Calculations on a C atom (bonded to 2 H, N and C; one of 2 alike) of intact adsorbed HNEt2 on bare (111)-oriented copper surface (coverage 1.14 per nm²) with RPBE ΔSCF on r²SCAN+rVV10 geometries (remark: not checked against measurements; the hole is probably overscreened in this small cell) yield a core-level C 1s binding-energy shift (relative to C bonded to 2 H, N and C in gaseous HNEt2, after adding the adsorbate-free surface's work function) of -0.77 eV.